Computed values

With HSE06 on r2SCAN geometries, we obtain for MgZnO2 (Pmc21) with In on 12.5% of the Mg sites (2.6×10²¹ cm⁻³) (ordered alloy, periodic array of neutral dopants, at the undoped r2SCAN lattice, no spin-orbit coupling) (remark: this method missed its lab check; the mass is rough, as the band is strongly mixed) an electron optical effective mass of 0.605 mₑ and an unscreened plasma frequency of 2.46 eV.